First-principles data

Task: estimate the HISS result for a F-for-O substitution paired with H at an interstitial site in sapphire (Al2O3) (total magnetic moment 1 μB for q = +3 and 0 μB for q = +2, metastable configuration at q = +3) (remark: the pair isn't bound at some charges; such barriers missed their lab check, and real ones can be far lower).
Answer: hole capture barrier E_b (classical, CCD, initial charge state q = +2) 0.16 eV and E_b (Marcus), hole capture, q = +2 0.16 eV

Q: What does DFT (r2SCAN) give for Si on the C site paired with O at an interstitial site in 4H-SiC (hexagonal C site, spin moment 1 μB in charge state -1 and 0 μB in charge state -2) (remark: one charge is never the lowest (negative U); such barriers missed their lab check, and real ones can be far lower)?
A: The E_b,n (classical, CC diagram, q = -1 before capture) is 0.00 eV, the Marcus barrier for electron capture in charge state -1 is 0.00 eV, the hole capture barrier E_b (classical, CCD, initial charge state q = -2) is 1.95 eV and the E_b (Marcus), hole capture, q = -2 is 0.66 eV.

Q: What does HISS give for N on O's site in HfO2 [Pca21] (on the O site with 4 Hf neighbours at a mean 2.18 Å, net spin 0 μB at charge +7 and 1 μB at charge +6) (remark: it has rearranged away from the named sites; a lower electronic state was found; one charge is never the lowest (negative U); an unsure charge correction; the carrier changes its orbital on the way; one vibration describes it poorly; a lower structure may be missing; from an extrapolated curve; such barriers missed their lab check, and real ones can be far lower)?
A: The E_b,n (classical, CC diagram, q = +7 before capture) is 0.00 eV.

Task: estimate the DFT (r2SCAN) result for Cu on Zr's site in monoclinic ZrO2 [P21/c] (net spin 1 μB at charge 0 and 0 μB at charge -1) (remark: the spin is unsure; the host also self-traps holes; from an extrapolated curve; such barriers missed their lab check, and real ones can be far lower).
Answer: hole capture barrier E_b (classical, CCD, initial charge state q = -1) 0.08 eV and E_b (Marcus), hole capture, q = -1 0.11 eV

Task: estimate the DD-r2SCAN result for a C-for-N substitution paired with a missing Al atom in AlN (total magnetic moment 0 μB for q = -2 and 1 μB for q = -3, metastable configuration at q = -2) (remark: a lower electronic state was found; the pair isn't bound at some charges; such barriers missed their lab check, and real ones can be far lower).
Answer: E_b,n (classical, CC diagram, q = -2 before capture) 2.37 eV and Marcus barrier for electron capture in charge state -2 2.30 eV